Simulation summary

HfCuSi2 (space group P4/nmm), +1.2% biaxial strain in the (001) plane by HSE06 hybrid DFT (remark: without LO-TO splitting) => maximum zone-center phonon frequency (no LO-TO splitting) 346 1/cm
Cd4SSe3 (space group Pmn21, orthorhombic), P = 6 GPa by Hartree-Fock (remark: without LO-TO splitting) => maximum zone-center phonon frequency (no LO-TO splitting) 300 1/cm
Cd2SSe (space group P-4m2) by DFT (PBEsol) (remark: without LO-TO splitting) => maximum zone-center phonon frequency (no LO-TO splitting) 275 1/cm
GaAlB2P4 (space group Pm, monoclinic), (100)-plane biaxial strain: -0.8% by DFT (PBEsol) (remark: without LO-TO splitting) => maximum zone-center phonon frequency (no LO-TO splitting) 725 1/cm
K2Na2GeO4 (space group C2/m, monoclinic), lattice parameters set to K2Na2SnO4 values by r2SCAN meta-GGA (remark: without LO-TO splitting) => maximum zone-center phonon frequency (no LO-TO splitting) 514 1/cm
PtAg3 (space group Pm-3m, cubic), under uniaxial strain of +2% in the [001] direction by vdW-DF2 (remark: without LO-TO splitting) => maximum zone-center phonon frequency (no LO-TO splitting) 141 1/cm
CsKOsO4 (space group I-4, tetragonal) by DFT (PBEsol) (remark: without LO-TO splitting) => maximum zone-center phonon frequency (no LO-TO splitting) 884 1/cm
ZrSe2 (zirconium diselenide) (space group P63mc, hexagonal) by DFT-LDA (remark: without LO-TO splitting) => maximum zone-center phonon frequency (no LO-TO splitting) 264 1/cm